{"formula": "tetragonal gamma-lithium aluminate", "case": "Cd-for-Li substitution (CdLi), 12.5% Cd", "xc": "DFT (PBEsol)", "remark": "doubtful", "net μ_spin per cell [Bohr magnetons]": 0.244, "maximum local spin moment [Bohr magnetons]": 0.051}
{"formula": "NaLiTa2O4", "sg": "P-3m1, trigonal", "case": "neutral Na on the Ta site (NaTa), under -0.8% of biaxial strain in the (0001) plane, 32-atom cell, from the pure elements", "xc": "PET-OMat-S (machine-learned potential)", "formation enthalpy [eV]": 1.71}
{"formula": "ZrTa4C5", "sg": "R-3m, rhombohedral", "case": "neutral Zr on the Ta site (ZrTa) (site 2 of 2), 40-atom cell, from the pure elements", "xc": "r²SCAN+SOC", "remark": "doubtful: it includes the strain energy of another functional's geometry", "formation enthalpy [eV]": -0.60}
{"formula": "TaNbCN", "sg": "R3m", "case": "(11-20) surface, 6.3 Å film", "xc": "DFT (PBEsol)", "near-Fermi-level density of states (DOS, window half-width ≈ 0.2 eV) [states/eV per atom]": 0.555}